ScSb3STe5 (R3m); r2SCAN+rVV10; volumetric mass density 5.920 g/cm3; average distance from each atom to its closest neighbor 2.915 Å; length of lattice vector a 4.181 Å; lattice constant c 60.03 Å; average Sc-site bond length (6 nearest neighbors) 2.937 Å
WPb2CaO6 (C2/m); hybrid DFT (HSE06); volumetric mass density 8.564 g/cm3; average distance from each atom to its closest neighbor 2.071 Å; length of lattice vector a 9.900 Å; lattice parameter b 5.786 Å; lattice constant c 6.008 Å; angle between the a and c axes of the conventional cell 124.2 deg
ordered Hf0.5Zr0.5MoGe (I4mm); DFT (r2SCAN); volumetric mass density 9.583 g/cm3; average distance from each atom to its closest neighbor 2.728 Å; length of lattice vector a 3.833 Å; lattice constant c 14.32 Å; average Mo-site bond length (8 nearest neighbors) 2.712 Å
CsNaCd2As2 (P-3m1); hybrid DFT (HSE06); volumetric mass density 5.114 g/cm3; average distance from each atom to its closest neighbor 2.937 Å; length of lattice vector a 4.589 Å; lattice constant c 9.445 Å; average Na-site bond length (12 nearest neighbors) 3.196 Å
orthorhombic SnAg3, uniaxial strain ε = -0.75% along [010]; DFT (r2SCAN); volumetric mass density 9.775 g/cm3; average distance from each atom to its closest neighbor 2.956 Å; minimum first-shell distance around Ag 2.951 Å; largest Ag–ligand distance in the first coordination shell 3.052 Å; mean strain normal to the load axis 0.263 %; vs measured: unstrained SnAg3 (Cu3Ti type (oP8), Pmmn): density 9.93 g/cm³
In2Au (Fm-3m), uniaxial strain ε = -0.75% along [110]; DFT (r2SCAN); volumetric mass density 9.981 g/cm3; average distance from each atom to its closest neighbor 2.843 Å; minimum first-shell distance around Au 2.843 Å; largest Au–ligand distance in the first coordination shell 2.849 Å; mean strain normal to the load axis 0.309 %; vs measured: unstrained In2Au (Fm-3m): density 10.3 g/cm³
ordered Mg0.5Cd0.5PbSb2 (I-4); DFT (r2SCAN); volumetric mass density 5.898 g/cm3; average distance from each atom to its closest neighbor 2.850 Å; length of lattice vector a 6.633 Å; lattice constant c 13.29 Å; average Sb-site bond length (4 nearest neighbors) 2.874 Å
ordered K0.5Na0.5ZnSb (P-3m1); DFT (r2SCAN); volumetric mass density 4.254 g/cm3; average distance from each atom to its closest neighbor 2.904 Å; length of lattice vector a 4.500 Å; average Sb-site bond length (3 nearest neighbors) 2.603 Å
CaSnO3 (C2/m); r2SCAN+rVV10; volumetric mass density 5.070 g/cm3; average distance from each atom to its closest neighbor 2.045 Å; length of lattice vector a 12.86 Å; lattice parameter b 3.267 Å; lattice constant c 6.880 Å; angle between the a and c axes of the conventional cell 110.4 deg; vs measured: CaSnO3 (perovskite type, Pnma): density 5.572 g/cm³ (X-ray cell volume)
CuSr2Ba (P4mm); DFT (r2SCAN); volumetric mass density 3.725 g/cm3; average distance from each atom to its closest neighbor 3.498 Å; length of lattice vector a 3.977 Å; lattice constant c 10.60 Å; average Cu-site bond length (8 nearest neighbors) 3.357 Å
VB (Pnma); DFT (r2SCAN); volumetric mass density 5.700 g/cm3; average distance from each atom to its closest neighbor 2.006 Å; length of lattice vector a 5.648 Å; lattice parameter b 2.966 Å; lattice constant c 4.295 Å; shortest V–X distance (X any atom) 2.221 Å; vs measured: VB (Cmcm): density 5.6 g/cm³
Y2C (P63/mmc); DFT (r2SCAN); volumetric mass density 4.514 g/cm3; average distance from each atom to its closest neighbor 2.475 Å; length of lattice vector a 3.591 Å; lattice constant c 12.51 Å; shortest Y–X distance (X any atom) 2.475 Å
SnHgAsSb (I212121); DFT (r2SCAN); volumetric mass density 6.761 g/cm3; average distance from each atom to its closest neighbor 2.706 Å; length of lattice vector a 6.338 Å; lattice parameter b 6.368 Å; lattice constant c 12.56 Å; average Hg-site bond length (4 nearest neighbors) 2.742 Å
SnCu2La2 (Immm); DFT (r2SCAN); volumetric mass density 7.315 g/cm3; average distance from each atom to its closest neighbor 2.813 Å; length of lattice vector a 4.347 Å; lattice parameter b 6.001 Å; lattice constant c 9.114 Å; average Cu-site bond length (10 nearest neighbors) 3.046 Å
YZrAg2 (Amm2); DFT (r2SCAN); volumetric mass density 7.403 g/cm3; average distance from each atom to its closest neighbor 2.936 Å; length of lattice vector a 4.644 Å; lattice parameter b 3.434 Å; lattice constant c 11.13 Å; average Ag-site bond length (9 nearest neighbors) 2.994 Å
SnIn2Se4 (R-3m); r2SCAN+rVV10; volumetric mass density 6.084 g/cm3; average distance from each atom to its closest neighbor 2.782 Å; length of lattice vector a 4.028 Å; lattice constant c 38.71 Å; average In-site bond length (6 nearest neighbors) 2.813 Å
Ga2NP (P3m1); DFT (r2SCAN); volumetric mass density 4.920 g/cm3; average distance from each atom to its closest neighbor 2.081 Å; length of lattice vector a 3.524 Å; lattice constant c 11.58 Å; average P-site bond length (4 nearest neighbors) 2.272 Å
CdLi2I4 (I-42m); hybrid DFT (HSE06); volumetric mass density 3.935 g/cm3; average distance from each atom to its closest neighbor 2.784 Å; length of lattice vector a 6.518 Å; lattice constant c 12.59 Å; average Li-site bond length (4 nearest neighbors) 2.779 Å
Sn2Ru2Ba (I4/mmm); DFT (r2SCAN); volumetric mass density 7.892 g/cm3; average distance from each atom to its closest neighbor 2.812 Å; length of lattice vector a 4.665 Å; lattice constant c 11.16 Å; average Ru-site bond length (4 nearest neighbors) 2.606 Å
V4C2AsP3 (Pm); rVV10; volumetric mass density 5.275 g/cm3; average distance from each atom to its closest neighbor 2.231 Å; length of lattice vector a 5.315 Å; lattice parameter b 3.075 Å; lattice constant c 7.809 Å; angle between the a and c axes of the conventional cell 102.7 deg
WZr2HfN4 (Pmm2); DFT (r2SCAN); volumetric mass density 10.99 g/cm3; average distance from each atom to its closest neighbor 2.228 Å; length of lattice vector a 3.064 Å; lattice parameter b 5.572 Å; lattice constant c 5.316 Å; average Zr-site bond length (6 nearest neighbors) 2.253 Å
AlZn2Ta (P4/mmm); DFT (r2SCAN); volumetric mass density 9.435 g/cm3; average distance from each atom to its closest neighbor 2.749 Å; length of lattice vector a 3.888 Å; lattice constant c 3.943 Å; average Ta-site bond length (12 nearest neighbors) 2.762 Å
ZrScSi2P2 (P4mm); DFT (r2SCAN); volumetric mass density 4.067 g/cm3; average distance from each atom to its closest neighbor 2.596 Å; length of lattice vector a 3.587 Å; lattice constant c 8.070 Å; average P-site bond length (9 nearest neighbors) 2.954 Å
VNb3Co4 (I4/mmm); DFT (r2SCAN); volumetric mass density 8.846 g/cm3; average distance from each atom to its closest neighbor 2.628 Å; length of lattice vector a 5.450 Å; lattice constant c 7.146 Å; average distance d_avg from V to the 12 nearest atoms 2.660 Å; average distance d_avg from Nb to the 12 nearest atoms 2.660 Å